DFT results

Task: estimate the DFT-PBEsol result for the band of the bend of SiH bonded to three Si (4 modes per cell) at the reacting site before the step N-H* + MoO2Cl2 → N-MoO2Cl* + HCl on dimerized Si(100)-(2×1) slab with one Si–NH<sub>2</sub> and one Si–H bond per dimer (all Si–NH<sub>2</sub> on the same side of the row) (1.2 nm² cell) (remark: not checked against measurements).
Answer: I<sub>IR</sub> per cell (E ⊥ surface) 0.6 km/mol